Q: What does DFT (r2SCAN) give for a BaAg2Bi2(100) slab (P4/nmm) (9.9 Å film)?
A: The work function is 3.88 eV.

Task: estimate the HISS result for the (010) surface of Nb8Fe (Fmmm) (19.4 Å film).
Answer: work function 3.89 eV

Q: What does DFT (LDA) give for a Sc2CoSi2(010) slab (C2/m) (7.8 Å film)?
A: The work function is 3.88 eV.

Q: What does DFT (r2SCAN) give for the (110) surface of Mg13Mn (C2/m) (14.2 Å film) (remark: not the ground state)?
A: The work function is 3.77 eV.

Task: estimate the DFT-PBEsol result for a Sr3In2Sn2(100) slab (Immm) (11.4 Å film).
Answer: work function 3.70 eV

Q: What does DFT (r2SCAN) give for a CoPt4Ni(110) slab (P4/mmm) (3.8 Å film)?
A: The work function is 5.47 eV.

Q: What does optPBE-vdW give for a Hf5C4N(001) slab (I4/m) (4.6 Å film)?
A: The work function is 2.98 eV.

Task: estimate the DFT (r2SCAN) result for a Co5Si(110) slab (P4/mmm) (5.4 Å film).
Answer: work function 4.60 eV

Q: What does hybrid DFT (HSE06) give for a Sc3RhGaAl2Sn2(010) slab (Amm2) (6.0 Å film)?
A: The work function is 4.00 eV.

Q: What does hybrid DFT (HSE06) give for a Fe2Co2Al7(010) slab (C2/m) (11.1 Å film)?
A: The work function is 3.98 eV.

Q: What does DFT-PBEsol give for a TiRuFeAl(110) slab (F-43m) (4.2 Å film)?
A: The work function is 4.49 eV.

Task: estimate the DFT-PBEsol result for a (10-10)-oriented film of Ni2InGa2 (about 11 Å thick (on the ordered crystal's own axes), with Pb for the outermost Ga).
Answer: work function 4.14 eV

Q: What does DFT-PBEsol give for a PdAgS4(010) slab (P2/c) (11.6 Å film)?
A: The work function is 5.16 eV.

Q: What does DFT (r2SCAN) give for a La2CuZnSi2(11-20) slab (P-6m2) (4.2 Å film)?
A: The work function is 3.24 eV.

Task: estimate the r²SCAN+SOC result for the (10-10) surface of Sc3Ru2Ir (P-3m1) (7.8 Å film).
Answer: work function 3.71 eV

Task: estimate the DFT (LDA) result for a (110)-oriented film of ZrTiCoPd (about 8 Å thick (on the ordered crystal's own axes)).
Answer: work function 4.12 eV

Q: What does DFT (LDA) give for a Rh2In3(0001) slab (P-3m1) (21.9 Å film)?
A: The work function is 4.53 eV.

Task: estimate the DFT-PBEsol result for a Sc5ZrAu4(101) slab (P4/mmm) (9.8 Å film).
Answer: work function 3.80 eV

Task: estimate the hybrid DFT (HSE06) result for a Rh2CoCu2Al5(010) slab (Amm2) (6.3 Å film) (remark: doubtful).
Answer: work function 4.73 eV

Q: What does hybrid DFT (HSE06) give for a Sc3NiZn2(110) slab (P4/mmm) (6.8 Å film)?
A: The work function is 3.75 eV.

Task: estimate the DFT (r2SCAN) result for the (110) surface of VNiGa (I4mm) (3.8 Å film).
Answer: work function 4.57 eV

Task: estimate the DFT (LDA) result for a RbCuFCl2(100) slab (I4/mcm) (14.6 Å film).
Answer: work function 6.48 eV

Task: estimate the r²SCAN+SOC result for an ordered Ba0.5Ca0.5(100) slab (P4/nmm) (14.0 Å film).
Answer: work function 2.49 eV

Q: What does BEEF-vdW give for a La2Pd6Zn(0001) slab (P-3m1) (11.7 Å film)?
A: The work function is 4.68 eV.